Calculated properties

When Ce on Al's site in CuAu-ordered GaAlAs2 (space group P-4m2) (an ordered alloy) is calculated with DFT (r2SCAN), the distance from the Ce atom to its nearest neighbour, As (charge +1) is 2.70 Å, the displacement of the Ce atom from the lattice site (charge +1) is 1.23 Å, the distance from the Ce atom to its nearest neighbour, As (charge 0) is 2.79 Å and the displacement of the Ce atom from the lattice site (charge 0) is 0.05 Å.
We ran rev-vdW-DF2 on nitrogen adatom on CH₂CHCH₂-precovered rhodium (111) (3.0 × 10¹⁴ CH₂CHCH₂ per cm²) (1.01 nm² cell) and found that its shortest bond from adsorbate N to surface Rh is 1.90 Å.
When the aqueous cleavage of the Si-Si bond of SiH(OSiH3)2-SiH3 (a cluster model of silicon's native oxide) by HF2⁻ with NH4⁺ (3 further explicit waters, etchant at 1 mol/L, its parts already together, associative path) is calculated with r2SCAN-D4/SMD//B3LYP-D4 (remark: this method missed its lab check; B3LYP-D4 and ωB97M-V disagree, so the saddle may be misplaced), the Gibbs energy barrier at 25 °C (largest rise from the reactants or any minimum reached first) is 71.6 kJ/mol and the log10 of the Eyring rate per bond in s⁻¹ (25 °C, 1 mol/L of preassociated etchant) is 0.3.
When Ag on Zn's site in wurtzite ZnO (space group P63mc) (charge -1, no free-carrier scattering, averaged over directions) is calculated with PBEsol (partly with r2SCAN force constants) + T-matrix and Boltzmann transport (remark: the same calculation in r2SCAN missed its lab check on dopants that give free carriers; the defect's scattering is probably a little low; rough, as an atom is too loosely held to be harmonic), the lattice thermal conductivity at 300 K (1e17 defects/cm³) is 46.3 W/(m K), the lattice thermal conductivity at 300 K (1e18 defects/cm³) is 45.5 W/(m K), the lattice thermal conductivity at 300 K (1e19 defects/cm³) is 40.6 W/(m K), the lattice thermal conductivity at 300 K (1e20 defects/cm³) is 25.0 W/(m K) and the lattice thermal conductivity at 300 K (1e21 defects/cm³) is 8.78 W/(m K).
When randomly distributed Cl_Si substitutional defects in titanium disilicide (TiSi₂) (space group Fddd) (2.9 per 100 lattice sites, or 4% of the Si sites) is calculated with DFT-PBEsol, the density of states at the Fermi level is 0.30 states/(eV atom).
When the etch step (*O)SiF3 + HF(g) → *OH + SiF4(g) (HF breaking the last Si-O back bond, with a neighbouring group of the surface as the proton's relay; once the site has reacted with 2 HF) on SiO₂ (amorphous, free surface OH: 1.4 nm⁻²) (at the Si that starts bonded to F at 1.56, F at 1.57, F at 1.58 and O at 1.59 Å, whose 1.59 Å bond breaks, 1.45 nm² cell) is calculated with HSE06-D3(BJ)//r2SCAN+rVV10 with a CCSD(T) cluster correction (remark: r2SCAN+rVV10 missed its lab check on barriers; a higher saddle may lie on the way; one patch of a glass that a learned potential made; one site of one small amorphous model; the saddle covers only a later part of the step; the saddle covers only part of the step; the surface is metastable, as it has a lower form), the reverse barrier (from the adsorbed products) is 2.03 eV.
When a single Al atom adsorbed on the bare (1̄11) surface of monoclinic HfO₂ is calculated with transition-state theory on PBEsol with r2SCAN+rVV10's prefactor (remark: the same calculation in r2SCAN+rVV10 missed its lab check on barriers), the rate per path of hopping in the second easiest direction (25 °C) is 4.1e-07 s⁻¹, the rate per path of hopping in the second easiest direction (100 °C) is 0.0033 s⁻¹, the rate per path of hopping in the second easiest direction (250 °C) is 95 s⁻¹ and the rate per path of hopping in the second easiest direction (400 °C) is 28000 s⁻¹.
We ran transition-state theory with Eckart tunneling on CCSD(T)//ωB97X-D3(BJ) on the homogeneous gas-phase protolytic reaction between GeHF₃ and HF producing GeF₄ and H₂ (remark: the same calculation in ωB97M-V missed its lab check on rates; its basis overbinds saddles with such heavy atoms, so the barrier is probably too low) and found that its log10 of the rate constant in cm³ molecule⁻¹ s⁻¹ (100 °C, high-pressure limit) is -35.6, its log10 of the rate constant in cm³ molecule⁻¹ s⁻¹ (200 °C, high-pressure limit) is -30.9, its log10 of the rate constant in cm³ molecule⁻¹ s⁻¹ (300 °C, high-pressure limit) is -27.7 and its log10 of the rate constant in cm³ molecule⁻¹ s⁻¹ (400 °C, high-pressure limit) is -25.5.
When the O atom (of those within 4 Å) whose 1s level changes most at an O vacancy (charge 0) in amorphous In-Ga-Zn-O (In:Ga:Zn = 10:1:1) is calculated with LAK on r2SCAN geometries (remark: such values missed their lab check; a learned potential made the glass; some sites may ionize in a larger cell; some sites aren't minima in HSE06; some sites include a lasting rearrangement of the glass), the size of the quadrupole coupling C_Q of ¹⁷O (mean over the 8 sites where it's bonded to 4 In) is 2.28 MHz.
We ran r2SCAN+rVV10 on polar orthorhombic (Pca2_1) HfO₂, Al on 3.12% of cation sites, Y on 3.12% of cation sites, compensating O vacancies on 1.56% of O sites (stress-free, one quasi-random Hf30AlYO63 cell, single domain, axis 1 the long one and 3 along the polarization as counted from fluorite) (remark: not checked against measurements) and found that its elastic constant C44 is 89 GPa, its elastic constant C55 is 83 GPa and its elastic constant C66 is 124 GPa.
When the reaction Ru(cymene)(tmm)* → Ru(cyclo[C(CH(CH3)2)CHCHC(CH2)CHCH])(tmm)* + H* on Ru(0001) precovered with 1.9 tmm per nm² (1.59 nm² cell, cymene: p-cymene, tmm: trimethylenemethane) is calculated with RPBE//rev-vdW-DF2 (remark: the barrier may be too high, as the path starts above the reactants' lowest state; it binds differently on the clean surface), the energy of the transition state less that on the clean surface, both relative to the gas is 2.03 eV.
We ran ωB97M-V//ωB97X-D3(BJ) on the gas-phase oxidative addition of CH₃CH₂I to Rh(Me-amd)(CO)₂, giving Rh(Me-amd)(C₂H₅)I(CO)₂ (Me-amd: N,N'-dimethylacetamidinate) and found that its Eckart tunneling factor at the highest transition state (100 °C) is 1.2, its Eckart tunneling factor at the highest transition state (200 °C) is 1.1, its Eckart tunneling factor at the highest transition state (300 °C) is 1.1 and its Eckart tunneling factor at the highest transition state (400 °C) is 1.
When the aqueous cleavage of the Ti-N bond of Ti(OH)3-NHTi(OH)3 (a cluster model of the oxidised surface of a nitride of Ti) by HO2⁻ (keeping its O-O bond) (3 further explicit waters, etchant at 1 mol/L, a path on which the metal first binds the new group) is calculated with LC-ωPBE-D3(BJ)/SMD//B3LYP-D4 (remark: this method missed its lab check; in ωB97M-V/SMD it lies below a neighboring minimum, so is no barrier from that side; includes the metal's uptake of water; the metal may hold too few waters; forms with a further bridge, which can be much lower, were left out), the Gibbs energy of the second transition state relative to the separated reactants (H transfer, 25 °C) is -60.2 kJ/mol.
When transition state 2 of the aqueous-phase Si(GeH₃)(OH)₂-GeH₃ + HF reaction (Si–Ge scission, cluster model of SiGe) (1 further explicit water, etchant at 1 mol/L, associative path; at this point: Si-Ge breaks and H transfer) is calculated with B3LYP-D4/C-PCM, the Si-Ge distance (bond to the leaving group) is 3.324 Å and the magnitude of the imaginary frequency is 67 cm-1.
When a free-standing 1.86 nm diameter [100] nanowire of TaAs (space group I41md) (54 atoms per repeat, as Ta27As27, 300 K, current along the wire, by projection on atomic spheres) is calculated with DFT (r2SCAN) (remark: partly reconstructed from the ideal cut; magnetic here, unlike the bulk, perhaps spuriously), the share of the ballistic conductance (on the undercoordinated atoms) is 51.0 %.
We ran DFT (LDA) on Zn/Nb-substituted SrHfO₃ in the perovskite structure (1 Hf-site Zn and 2 Hf-site Nb per 8 f.u.) (lowest arrangement found, stress-free, space group P-1, pseudocubic axes a ≤ b ≤ c, single domain at 0 K and fixed strain) (remark: not checked against measurements) and found that its permittivity between fields of ±1 MV/cm (along b) is 37.2, its polarization induced by 1 MV/cm (along b) is 3.20 μC/cm² and its energy density stored at 1 MV/cm (along b) is 1.60 J/cm³.
We ran hybrid DFT (HSE06) on a near-interface oxygen vacancy in the a-Al₂O₃/ZnO(112̄0) stack (0.6 Å into the ZnO from interface 2, at a site bonded to 1 Al + 3 Zn) (remark: one site in one model; shallow levels aren't counted) and found that its stable charge with the Fermi level at the VBM of ZnO is 2 e and its stable charge with the Fermi level at the CBM of ZnO is 0.00 e.
We ran r2SCAN+rVV10 on rescaled PBEsol geometries on the (4 3 3) face of tungsten (W) (space group Im3̄m) (unreconstructed, vicinal to (211)) (remark: not checked against measurements) and found that its work function is 4.23 eV. In experiments on the (433) surface of W (Im-3m), the work function is 4.2 eV ((433) face).
We ran HSE06 at r2SCAN's lattice on the complex formed by a vacant Al site and Al-site Si in alpha-alumina (charge 0, C3 symmetry, atom: the defect's Si, with 6 O as neighbours) and found that its single-atom (Einstein) wavenumber (stiffest axis, with all other atoms held) is 540 cm-1.
We ran RPBE on r2SCAN geometries on vacancy-mediated Re diffusion in molybdenum monocarbide (MoC) (space group P6̄m2) (on Mo's site, paired with a vacancy of Mo) (remark: the same calculation in r2SCAN missed its lab check; a structure wasn't relaxed in its final electronic state) and found that its activation energy of diffusion at a fixed vacancy concentration is 3.09 eV.
When an O atom (bonded to 2 In and 1 Ga; 3.44 Å from the defect) at an O vacancy holding one H (charge -1; as H on metal; the missing O was bonded to 2 In and 1 Ga; nearest metals In at 1.9 Å, In at 1.9 Å, Ga at 1.9 Å, In at 3.3 Å and Ga at 3.5 Å) in amorphous In-Ga oxide (In:Ga = 1:2) is calculated with LAK on r2SCAN geometries (remark: such values missed their lab check; a learned potential made the glass; metals trap two of the electrons, and in HSE06 such forms are almost never as stable as charge +1), the quadrupole coupling C_Q of ¹⁷O is 5.19 MHz.
When the etch step (*Si)(*SiH)2SiBr + Br2(g) → (*Si)(*SiH)SiBr2 + *SiHBr (Br2 breaking the Si-Si chain bond) on H-terminated Si(110) (one H per surface Si atom) (1.25 nm² cell) is calculated with rev-vdW-DF2//r2SCAN+rVV10 (remark: not checked against measurements; a ligand bridges two atoms, which the equation doesn't show; other bonds change too), the reaction energy (from the separated reactants to the product) is 0.31 eV.
When the etch step (*N)2SiF2 + HF(g) + H2O(g) → (*N)SiF3 + *NH + H2O(g) (HF breaking the Si-N back bond, with H2O as the proton's relay; once the site has reacted with 1 HF) on amorphous Si₃N₄ with NH₂ and NH surface densities of 4.3 and 4.3 nm⁻² (at the Si that starts bonded to F at 1.59, F at 1.60, N at 1.71 and N at 1.73 Å, whose 1.71 Å bond breaks, 1.16 nm² cell) is calculated with r2SCAN+rVV10 (remark: its edge-sharing tetrahedra may be unusually reactive; one patch of a glass that a learned potential made; one site of one small amorphous model; the surface is metastable, as it has a lower form), the zero-point correction to the reaction energy (from the separated reactants to the separated products) is 0.12 eV.
We ran ωB97M-V//ωB97X-D3(BJ) on the homogeneous gas-phase protolytic reaction between GeClI₃ and HI producing GeI₄ and HCl and found that its Eckart tunneling factor at the highest transition state (100 °C) is 1.1, its Eckart tunneling factor at the highest transition state (200 °C) is 1.1, its Eckart tunneling factor at the highest transition state (300 °C) is 1.1 and its Eckart tunneling factor at the highest transition state (400 °C) is 1.
When an interstitial O atom near the interface of Al₂O₃ with GaN(0001) (5.1 Å into the amorphous Al2O3 from interface 2, the N face, (000-1), of GaN against Al2O3, bonded to 2 Al + 1 O at charge 0, bonded to 3 Al at charge -2) is calculated with hybrid DFT (HSE06) (remark: one site in one model; the defect moves or rebonds away from this site; its depth differs with its charge; this method missed its lab check), the effective correlation energy U (charge -1) is -0.55 eV.
When Bi on La's site in hexagonal La2O3 (space group P-3m1) is calculated with DFT (r2SCAN), the displacement of the Bi atom from the lattice site (charge -2) is 0.25 Å.
We ran harmonic transition-state theory on optB88-vdW//rev-vdW-DF2 on cyclo[CH₂CH₂CHCHCH]* → CpH* + H* on Al-terminated Ni₂Al₃(101̄1) (remark: the same calculation in rev-vdW-DF2 missed its lab check on barriers) and found that its log10 of the forward rate constant in s⁻¹ (200 °C) is 2.7, its log10 of the forward rate constant in s⁻¹ (300 °C) is 4.6, its log10 of the forward rate constant in s⁻¹ (400 °C) is 5.9 and its log10 of the backward rate constant in s⁻¹ (300 °C, per site at unit coverages) is 3.3.
When Al-site Ca in ordered In₀.₅Al₀.₅P (space group P4̄m2) (with the pure elements as reservoirs) is calculated with r2SCAN with HSE06 band edges (remark: not converged with the cell's size; not checked against measurements), the formation energy with Fermi level in mid gap is 0.30 eV and the most stable charge with Fermi level in mid gap is -1 e.
We ran HSE06 on r2SCAN geometries on GaSb (F-43m) with S on 6.25% of the Sb sites (1.1×10²¹ cm⁻³) (periodic array of neutral dopants, at the undoped r2SCAN+rVV10 lattice, no spin-orbit coupling) (remark: not checked against measurements) and found that its shift of the valence band edge on doping (aligned at the host's cores) is -0.148 eV, its spectral weight kept by the valence band edge is 91 %, its share of the valence band edge on S is 1.8 %, its shift of the conduction band edge on doping (aligned at the host's cores) is -0.520 eV, its spectral weight kept by the conduction band edge is 79 % and its share of the conduction band edge on S is 4.8 %.
We ran ωB97M-V/SMD//B3LYP-D4 on HF₂⁻-induced splitting of Sn(OH)₃-OSn(OH)₃ (SnO₂ model cluster) at its Sn–O bond under aqueous conditions (3 further explicit waters, etchant at 1 mol/L, a path on which the metal first binds the new group) (remark: this method missed its lab check; includes the metal's uptake of water; the metal may hold too few waters; forms with a further bridge, which can be much lower, were left out) and found that its Gibbs energy of the product complex relative to the separated reactants (25 °C) is -134.7 kJ/mol.
We ran hybrid DFT (HSE06) on the complex formed by a F interstitial and Ga-site Cd in wurtzite gallium nitride (charge -1, spin 1/2, about C1 symmetry, nucleus: Ga with 4 N at 1.93 to 1.95 Å, 4.54 Å from the atom with the most spin) and found that its quadrupole coupling eQVzz/h of ⁶⁹Ga is -5.24 MHz, its field-gradient asymmetry η is 0.03, its net spin on the atom (in its Voronoi cell) is 0.006 electrons, its net s spin on the atom (in its PAW sphere) is 0.001 electrons, its net p spin on the atom (in its PAW sphere) is 0.006 electrons and its net d spin on the atom (in its PAW sphere) is 0.002 electrons.
We ran hybrid DFT (HSE06) on a near-interface V_As in a pseudomorphic In₀.₅Ga₀.₅As/InP(001) heterostructure (6.6 Å into the In0.5Ga0.5As from interface 1, at a site bonded to 2 Ga + 2 In, Fermi level at the VBM of In0.5Ga0.5As, against grey As) (remark: one site in one model; not converged with the cell's size; not checked against measurements) and found that its formation energy (charge -1) is 3.59 eV.